Simulation summary

PBE0-D3(BJ)//ωB97X-D3(BJ) run on reaction of Cu(iPr-amd) with Cl in the gas phase to form Cu(CH3CH(CH3)NC(CH2)NCH(CH3)CH3) + HCl, iPr-amd: N,N'-diisopropylacetamidinate (remark: the same calculation in ωB97M-V missed its lab check on transition metals' reaction enthalpies) finished: reaction enthalpy ΔHr (298 K) = -34.7 kJ/mol
CCSD(T)//ωB97X-D3(BJ) run on exchange reaction RuCl4(g) + Zn(C2H5)2(g) → Ru(C2H5)Cl3(g) + Zn(C2H5)Cl(g) (remark: not checked against measurements; a ground state's spin is unsure) finished: reaction enthalpy ΔHr (298 K) = -151.6 kJ/mol